Computed values

crystal & symmetry & functional & formation energy from the elements [eV atom⁻¹] \\
\hline
CuInSiSe4 & I-4 & r²SCAN & -0.54 \\
La6In2BCl & No. 225 & HSEsol & -0.63 \\
Sr2Ge2Si & No. 69 & r²SCAN & -0.54 \\
SrCoMoN3 & No. 12 & r²SCAN & -0.50 \\
ScGa3O3 & No. 12 & r²SCAN & -2.02 \\
cuprous fluoride (CuF) & No. 152 & r2SCAN+U & -1.15 \\
CoTiW2S6 & No. 57 & r2SCAN+rVV10 & -0.98 \\
Na2OsF7 & No. 186 & r²SCAN & -2.44 \\
Ga2O(CN2)2 & P-3 & r2SCAN+rVV10 & -0.41 \\
CaSc2O4 & Cmcm & r²SCAN & -3.68 \\
Ca2YP & No. 129 & r2SCAN+rVV10 & -0.90 \\
Au2WSiTe5 & No. 2 & r2SCAN+rVV10 & -0.04 \\